Pt3Sc4 in R-3m was studied in GGA-PBEsol, where its density of states within about 0.2 eV of the Fermi energy equals 0.606 states/eV per atom, its arithmetic mean of the Voigt and Reuss shear moduli equals 46.43 GPa, its Hill-averaged Young's modulus equals 123.7 GPa, its C11 equals 181.8 GPa, its C12 equals 102.0 GPa and its C13 equals 89.05 GPa. ZnCa2O2ClBr in I4mm (on the lattice of Sr2ZnO2ClBr) was studied in HISS, where its calculated lowest direct band-gap energy E_dir equals 5.568 eV.